- 4H-CSi, point defect C$_\text{Si}$, 4H polytype, charge 0, C3v symmetry: HSE06 at r2SCAN's lattice ⟨d(C–C)⟩ over 4 C neighbors of the defect C 1.669 Å